Computed values

According to HSE06 hybrid DFT, LaBi₂O₄I (No. 123) has a calculated least direct gap of 2.42 eV.
At the r2SCAN meta-GGA level, Ni2GeSi (P21/m) (remark: −0.58 eV on another face) shows an adsorption energy of Cl less that of OH by r2SCAN of -0.08 eV.
At the r2SCAN meta-GGA level, BaLaY₄O₈ (No. 26) shows a shear modulus of 65 GPa and a Young's modulus of 165 GPa.
According to r2SCAN meta-GGA, CuW₆N₉ (No. 189) has an energy of formation of -0.3 eV/atom.
According to r2SCAN meta-GGA, CsRe2O6 (Cmmm) has an energy of formation of -1.7 eV/atom.
According to r2SCAN meta-GGA, KCr₂₁S₃₆ (No. 164) has a density of 3.12 g/cm³, an energy above competing phases of 73 meV/atom, a cohesive energy of 4.03 eV/atom and a states at Fermi level of 0.50 per eV per atom.
At the HSE06 hybrid DFT level, Lu₂HfSnS₆ (No. 12) shows a calculated least direct gap of 2.35 eV.
According to r2SCAN+U, AlTi₁₇O₃₆ (No. 119) has a volume of 11 Å³/atom.
According to r2SCAN+rVV10, the (301) surface of Na3AsSe3 (P213) has a surface energy of 0.4 J/m2.
At the r2SCAN meta-GGA level, NaWO₃ (No. 62) shows a shear modulus of 99 GPa and a Young's modulus of 241 GPa.
At the GGA-PBEsol level, TaCoSi (Pnma) shows a density of 11.46 g/cm³, an energy above competing phases of -118 meV/atom and a states at Fermi level of 0.24 per eV per atom.
According to r2SCAN+rVV10, the (314̄2) surface plane of KIn₃Cl₄ (No. 160) has a surface energy of 0.2 J/m2.
At the r2SCAN+rVV10 level, Tl₂ThTe₃ (No. 193) shows a volume of 37 Å³/atom.
According to r2SCAN meta-GGA, Mg₃AgB₄ (No. 187) has an energy of formation of -0.2 eV/atom.
At the r2SCAN+U+rVV10 level, LiCa₂Mg₁₂Ni₄AlO₂₀ (No. 2) shows a density of 4.20 g/cm³ and an energy above competing phases of 57 meV/atom.
At the HSE06 hybrid DFT level, In2AsP (I-42d) shows a calculated band gap of 0.8 eV.
According to r2SCAN+rVV10, CsBOTe (No. 167) has a net moment of 0.0 μB/atom.
At the r2SCAN meta-GGA level, CsTa₁₃GaBi₄ (No. 99) shows a shear modulus of 24 GPa and a Young's modulus of 64 GPa.
According to r2SCAN meta-GGA, the (010) surface plane of Mn₂AlO₆ (No. 65) has a surface energy of 0.6 J/m2.
According to r2SCAN meta-GGA, the (001) surface plane of Y₅Hf₃N₈ (No. 123) has a surface energy of 1.2 J/m2.
At the r2SCAN+U, at the ground state's structure level, Cs₂NaYI₆ (No. 14) shows an estimated depth of Ce³⁺'s 5d level below the conduction band of 0.97 eV.
At the r2SCAN meta-GGA level, Bi₂PtSe₂ (No. 1) shows a volume of 27 Å³/atom.
According to r2SCAN+U, MgAl₇Mo₈O₂₄ (No. 1) has a volume of 12 Å³/atom.
According to r2SCAN meta-GGA, the (001) surface plane of TiGeAs (No. 129) has a surface energy of 0.9 J/m2.